DFT results

⅓ As + ⅓ H + ⅓ P on Si(111) at −0.8% strain | VASP (PBE) | grafting energy E_graft -0.233 eV per site | ionisation potential 4.97 eV | electron affinity 4.47 eV
H on diamond (111) at −1% strain | DFT (PBEsol) | grafting energy E_graft 0.000 eV per site
F on the Si face of 3C-SiC(111) at −1% strain | VASP (PBE) | grafting energy E_graft -1.13 eV per site | ionisation potential 8.39 eV | electron affinity 7.11 eV